| crystal | symmetry | system | method | remark | top zone-centre optical mode [cm-1] |
|---|---|---|---|---|---|
| Al3N2As | P3m1 | - | DFT-PBEsol | without LO-TO splitting | 813 |
| Sr4GeSn | R-3m | - | DFT-r2SCAN | without LO-TO splitting | 128 |
| LaScPd2 | P4/mmm | - | DFT-PBEsol | without LO-TO splitting | 215 |
| Ba2NiSi3 | Pmm2 | - | DFT-PBEsol | without LO-TO splitting | 402 |
| CrRh4 | I4/m | [100] axis strained uniaxially by -1% | DFT-PBEsol | without LO-TO splitting | 238 |
| BaSrBi2S5 | Cm | - | DFT-r2SCAN | without LO-TO splitting | 277 |
| Cd3SnS4 | P4/mmm | - | PET-OMAD-S (machine-learned potential) | without LO-TO splitting | 254 |
| CaS2 | Immm | - | DFT-PBEsol | without LO-TO splitting | 416 |
| TiNbC2 | Pmm2 | at the lattice parameters of WNbC2 | DFT-HSE06 | without LO-TO splitting | 605 |
| GeSi9 | R3m | - | PET-OMat-S (machine-learned potential) | without LO-TO splitting | 500 |
| SnSi3 | P-3m1 | P = 1.5 GPa | DFT-PBEsol | without LO-TO splitting | 475 |
| NaSnAs | P3m1 | - | PET-MAD-S 1.6 (machine-learned potential) | without LO-TO splitting | 220 |